Calculated properties

a mean-field microkinetic model on rev-vdW-DF2 (worse than guessing on published processes) gives thermal ALD of NiAl on Al/Ni-terminated NiAl(110) from Ni(tmeda)Cl2, then Al(CH3)3, then H2 (doses: 10 Pa for 2 s then 100 Pa for 10 s then 100 Pa for 10 s, with 5 s purges, tmeda: tetramethylethylenediamine) (remark: this model missed its lab check; the model has no sink for the precursor's carbon, so any that stays limits growth; self-limited growth, off the film's composition, with solid C favoured) a net Al GPC at 400 °C of 10 atoms/nm² and a net Ni GPC at 400 °C of 5.3 atoms/nm².
r2SCAN-D4//ωB97X-D3(BJ) predicts that the gas-phase electron-impact dissociative ionization IrO₂H₂ + e⁻ → H⁺ + IrO₂H + 2e⁻ (remark: not checked against measurements) has a thermochemical onset at 0 K of 15.63 eV.
B2GP-PLYP-D3(BJ)//ωB97X-D3(BJ) predicts that gaseous Cu(NH2)2 (name: diamidocopper) (remark: not checked against measurements; the double hybrid and the other functionals disagree; an electronic state is unsure) has a VDE of the anion of 3.30 eV.
HSE06 ΔSCF on r2SCAN geometries predicts that a Zn atom (neighbours O at 1.93, 1.94, 1.96 and 2.33 Å; nearest metal Zn at 2.89 Å; 2.58 Å from the defect) at interstitial H (charge +1; as a hydroxyl; nearest metals Ga at 2.4 Å, Ga at 2.6 Å, Zn at 2.6 Å, Zn at 2.6 Å and Zn at 2.6 Å) in amorphous gallium zinc oxide with an atomic Ga:Zn ratio of 1:1 (remark: not checked against measurements; a learned potential made the glass; includes a lasting rearrangement of the glass; without the cell's charged background, about 0.2 eV higher per unit of positive charge) has a XPS chemical shift ΔEb of the Zn 2p level relative to its mean in the defect-free film of 0.83 eV.
r2SCAN+rVV10 predicts that one Ne atom in amorphous SiO2 (at one cell's bottleneck, in a ring of 7 Si and 7 O atoms, centred 2.05 Å from the nearest atom of the undisturbed glass, closest contact Ne to O 2.49 Å) (remark: a learned potential made the glass) has a hop length of 5.1 Å, a maximum net displacement of a glass atom in the jump over the barrier of 0.1 Å, a single-jump Ea from the less stable side (coarser settings) of 0.33 eV and a diffusion barrier of that individual hop from its more stable site, with coarser settings of 0.40 eV.
optB88-vdW//rev-vdW-DF2 gives the reaction CH₃N(CH₃)CH₂C(CH₃)O* + O* → CH₃N(CH₃)CH₂C(CH₂)O* + OH* on the Cu(111) surface (remark: not checked against measurements) a reaction energy relative to isolated adsorbed species, without coadsorbate interactions of -0.28 eV.
rev-vdW-DF2 gives the reaction Ir(CH2CHCH2)3* → Ir(CH2CHCH2)2* + CH2CHCH2* on Ir(111) (remark: this method puts whole depositions too far uphill) a reaction energy relative to isolated adsorbed species, without coadsorbate interactions of -3.16 eV.
r²SCAN predicts that N on O's site in amorphous In-Zn oxide (In:Zn = 2:1) (charge +1, as N bonded to an O, with O bonded to Zn at 2.18 Å, Zn at 2.21 Å, In at 2.21 Å, and N bonded to In at 2.21 Å, In at 2.22 Å, In at 2.25 Å) (remark: a learned potential made the glass) has an interatomic distance of the O–N bond of 1.549 Å, a highest harmonic vibrational frequency of the defect atoms (host fixed) of 718 cm-1, a Bader charge on that O atom of -0.92 e and a Bader charge on that N atom of -0.88 e.